Simulation summary

When Os (Cmcm) is calculated with r²SCAN, the D(E) averaged from about 0.4 eV below to about 0.4 eV above E_F is 0.599 states/eV per atom.

When TaVO₄ (F222) is calculated with vdW-DF-cx, the D(E) averaged from about 0.4 eV below to about 0.4 eV above E_F is 0.476 states/eV per atom, the spin polarization near the Fermi level is 92.28 % and the highest spin moment of any atom is 1.783 μB.

We ran revPBE on Bi₇Si (Pm3̄m) and found that its D(E) averaged from about 0.4 eV below to about 0.4 eV above E_F is 0.568 states/eV per atom.

When silicon-site aluminum (next to 2 C) in Si₄C₃Ge (Pmm2) (sublattice concentration 1/16) is calculated with DFT-LDA, the D(E) averaged from about 0.4 eV below to about 0.4 eV above E_F is 0.071 states/eV per atom.

When TaCuAl10 (P-1) is calculated with r²SCAN, the D(E) averaged from about 0.4 eV below to about 0.4 eV above E_F is 0.405 states/eV per atom.

We ran GGA-PBEsol on a neutral vacant carbon site (next to 5 Ti and 1 W) in WTi₇C₄ (R3m) (periodic cell with 24 atoms) and found that its D(E) averaged from about 0.4 eV below to about 0.4 eV above E_F is 0.710 states/eV per atom.

We ran r²SCAN on carbon-site nitrogen in Si₄CGe₃ (P1) (sublattice concentration 1/4) and found that its D(E) averaged from about 0.4 eV below to about 0.4 eV above E_F is 0.115 states/eV per atom.

When Ti4CN3 (Cmmm) is calculated with GGA-PBEsol, the D(E) averaged from about 0.4 eV below to about 0.4 eV above E_F is 0.351 states/eV per atom.

We ran GGA-PBEsol on a neutral Au-on-In antisite in AuAg9In2 (P4/mmm) (24-atom cell) (remark: doubtful) and found that its D(E) averaged from about 0.4 eV below to about 0.4 eV above E_F is 0.259 states/eV per atom.

When a neutral vacant aluminum site (site 6 of 6) in Al₃N₂P (P3m1) (periodic cell with 36 atoms) is calculated with r²SCAN, the D(E) averaged from about 0.4 eV below to about 0.4 eV above E_F is 0.087 states/eV per atom.

When germanium-site tin in NiPdGeSi (Pmm2) (25% Sn substitution) is calculated with GGA-PBEsol, the D(E) averaged from about 0.4 eV below to about 0.4 eV above E_F is 0.304 states/eV per atom.

We ran GGA-PBEsol on MnFe2Pt3Ni6 (Pmm2) and found that its D(E) averaged from about 0.4 eV below to about 0.4 eV above E_F is 0.854 states/eV per atom, its spin polarization near the Fermi level is -30.38 % and its highest spin moment of any atom is 3.359 μB.

When a 2D sheet of NbS₂ is calculated with rSCAN (remark: doubtful), the D(E) averaged from about 0.4 eV below to about 0.4 eV above E_F is 0.666 states/eV per atom.

When a neutral vacant hafnium site (next to 1 C and 1 N) in Al₂Hf₆CN (C2/m) (periodic cell with 30 atoms) is calculated with r2SCAN+D3(BJ), the D(E) averaged from about 0.4 eV below to about 0.4 eV above E_F is 0.533 states/eV per atom.

When Al₁₀Ni₃Rh₂ (P4/mmm) is calculated with GGA-PBE, the D(E) averaged from about 0.4 eV below to about 0.4 eV above E_F is 0.427 states/eV per atom.

We ran GGA-PBEsol on trigonal BaSi₂ and found that its D(E) averaged from about 0.4 eV below to about 0.4 eV above E_F is 0.346 states/eV per atom.